Calculated properties

[DFT (PBEsol)] Cs1 Ga1 Te2 (Ama2): hole conductivity effective mass (directional harmonic mean) = 0.565 mₑ
[DFT (r2SCAN)] Ba1 Hf1 O8 Ta2 (P3̄m1): hole conductivity effective mass (directional harmonic mean) = 2.840 mₑ, isotropic shear modulus μ (Hill approximation) = 25.37 GPa, aggregate Young's modulus Y (VRH) = 67.43 GPa, C11 = 123.5 GPa, C12 = 75.04 GPa
[r2SCAN+D3(BJ)] Ga1 In7 Se5 Te3 (P3m1): hole conductivity effective mass (directional harmonic mean) = 0.192 mₑ
[DFT (PBEsol)] Hf2 La1 Na1 O6 (P4/mmm) (remark: doubtful): hole conductivity effective mass (directional harmonic mean) = 1.591 mₑ
[SCAN+rVV10] Sr4PBiO (I4mm) (remark: doubtful): hole conductivity effective mass (directional harmonic mean) = 0.338 mₑ
[DFT (PBEsol)] lithium rhenate(VII) (I4₁cd) (remark: doubtful): hole conductivity effective mass (directional harmonic mean) = 6.824 mₑ
[mBJ] Ag1 Cr2 O8 Sc1 (I4̄m2), at p = 12 GPa: hole conductivity effective mass (directional harmonic mean) = 2.016 mₑ
[rev-vdW-DF2] Ge1 In1 S3 (C2/m) (remark: doubtful): hole conductivity effective mass (directional harmonic mean) = 0.684 mₑ
[r2SCAN+rVV10] Sn5Ge3O8 (P4mm), +1.5% biaxial strain in the (001) plane, other dimensions held: hole conductivity effective mass (directional harmonic mean) = 3.150 mₑ, strain energy per atom = 4.317 meV/atom, mean in-plane stress σ∥ (positive = tensile) = 3.145 GPa
[r2SCAN+rVV10] Hf1 S6 Sn1 Ti1 (P3m1): hole conductivity effective mass (directional harmonic mean) = 0.933 mₑ
[DFT (r2SCAN)] Cr1 K1 Li1 O4 (I4̄) (remark: doubtful): hole conductivity effective mass (directional harmonic mean) = 5.655 mₑ
[HSE06+D3] C₆H₁₀N₄O (P1̄) (remark: doubtful): hole conductivity effective mass (directional harmonic mean) = 5.352 mₑ
[mBEEF] Ir2 Sb2 V1 Y1 (Pmn2₁): hole conductivity effective mass (directional harmonic mean) = 0.758 mₑ
[PBEsol+D3] MgZn5S6 (C222): hole conductivity effective mass (directional harmonic mean) = 0.399 mₑ
[DFT (r2SCAN)] B1 Ga2 N3 (Imm2), at p = 10 GPa: hole conductivity effective mass (directional harmonic mean) = 0.505 mₑ
[DFT (r2SCAN)] scheelite-type SrMoO4 (I41/a), at 4 GPa (remark: doubtful): hole conductivity effective mass (directional harmonic mean) = 2.376 mₑ